a regular Zr-O bond near the interface of orthorhombic Hf0.5Zr0.5O2(100) on amorphous SiO2, 0.6 Å into the orthorhombic Hf0.5Zr0.5O2 from interface 1, total charge 0, reaction: Zr-O + H2O → Zr-OH + H-O by r²SCAN (remark: one path at one site in one model; a route with other bond changes is lower; not checked against measurements) => energy of the transition state relative to the neutral site alone and H2O in the gas 0.23 eV